Simulation summary

DFT-PBEsol gives LaIr2Ge (I4_1/amd) a bulk modulus K of 164 GPa.

DFT-r2SCAN gives PbCdSn2Se4 (C2/m) a bulk modulus K of 48 GPa.

DFT-r2SCAN predicts that CoPtNi2Al2 (P4mm) has a bulk modulus K of 186 GPa.

SevenNet-0 (machine-learned potential) predicts that CoPTe (Pbca) has a bulk modulus K of 94 GPa.

DFT-PBEsol gives Au5Ag2Al (Pbam) a bulk modulus K of 147 GPa.

DFT-PBEsol gives BaIrRhCu (R3m) a bulk modulus K of 90 GPa.

GFN1-xTB (tight binding) predicts that Al3Ga2NP4 (Imm2) has a bulk modulus K of 72 GPa.

PET-MAD-S 1.6 (machine-learned potential) predicts that La2Mo2C3 (C2/m) has a bulk modulus K of 110 GPa.

DFT-HSE06 gives ZrTiCu (P4/nmm) a bulk modulus K of 117 GPa.

rVV10 predicts that Zr2SeS3 (Pm) has a bulk modulus K of 37 GPa.

PET-OMat-S (machine-learned potential) gives Mn4AlGa3Ge4 (I4mm) a bulk modulus K of 108 GPa.

DFT-PBEsol gives Mg2Sc3Hf (P4/mmm) a bulk modulus K of 58 GPa.

PET-OMat-S (machine-learned potential) gives Cr3Al4 (I4/mmm) a bulk modulus K of 139 GPa.

PET-OMAD-S (machine-learned potential) predicts that In4SeS (C2/m) has a bulk modulus K of 39 GPa.

MACE-MPA-0 (machine-learned potential) predicts that Ni7Li4Cu (Pm) has a bulk modulus K of 91 GPa.

SevenNet-l3i5 (machine-learned potential) gives Ti4AuAsN2 (P-6m2) a bulk modulus K of 141 GPa.

MACE-MPA-0 (machine-learned potential) predicts that Rb4KI5 (I4/mmm) has a bulk modulus K of 9 GPa.

PET-OMAD-S (machine-learned potential) gives In3GaAl8As12 (Cm) a bulk modulus K of 63 GPa.

PET-OMat-S (machine-learned potential) predicts that Ti2NiPd3Si2Ge2 (C2) has a bulk modulus K of 139 GPa.

MACE-MPA-0 (machine-learned potential) predicts that Zr2Au2In (P42/mnm) has a bulk modulus K of 119 GPa.

DFT-PBEsol gives W2MoSiC4 (P3m1) a bulk modulus K of 245 GPa.

DFT-HSE06 gives NbW2Mo (Fm-3m) a bulk modulus K of 282 GPa.

SevenNet-0 (machine-learned potential) predicts that Y6Ni3PtAg6 (P-6) has a bulk modulus K of 74 GPa.

PET-OMat-S (machine-learned potential) predicts that SrAu2Ga2Sn (P-3m1) has a bulk modulus K of 51 GPa.